Computed values

We ran r2SCAN on tetragonal In4O6Y [I4/mmm] and found that its E_form is -1.95 eV atom⁻¹.
When CaIrGa4 [Pmma] is calculated with r2SCAN, the E_form is -0.55 eV atom⁻¹.
We ran r2SCAN on rhombohedral C3OTa2Ti2 [R-3m] and found that its E_form is -1.32 eV atom⁻¹.
When zeta-C3V4 is calculated with r2SCAN, the E_form is -0.58 eV atom⁻¹.
When hexagonal Li2S6Ta3 [P63/mcm] is calculated with r2SCAN, the E_form is -1.42 eV atom⁻¹.
We ran r2SCAN on Ru16Ge7Si9 [R3] and found that its E_form is -0.48 eV atom⁻¹.
We ran r2SCAN+rVV10 on rhombohedral AsB3Se2 [R3m] and found that its E_form is -0.15 eV atom⁻¹.
We ran r2SCAN+U on orthorhombic FeO8V3 [Amm2] and found that its E_form is -2.25 eV atom⁻¹.
We ran r2SCAN on orthorhombic CoIrRe3 [Cmcm] and found that its E_form is -0.11 eV atom⁻¹.
We ran r2SCAN+rVV10 on AgHgZn [I4mm] and found that its E_form is 0.05 eV atom⁻¹.
We ran r2SCAN on rhombohedral Al4GaZn3 [R-3m] and found that its E_form is 0.04 eV atom⁻¹.
We ran r2SCAN+rVV10 on triclinic O13P2W3 [P-1] and found that its E_form is -2.34 eV atom⁻¹.
We ran r2SCAN+rVV10 on monoclinic GaIn4N5 [P21] and found that its E_form is -0.25 eV atom⁻¹.
When tetragonal Co2SnTeZr2 [I-42d] is calculated with r2SCAN+rVV10, the E_form is -0.67 eV atom⁻¹.
We ran r2SCAN on monoclinic KO3Tl5 [P2/m] and found that its E_form is -0.81 eV atom⁻¹.
When orthorhombic As5K2LiSi4Te2 [Cmc21] is calculated with LDA, the E_form is -0.33 eV atom⁻¹.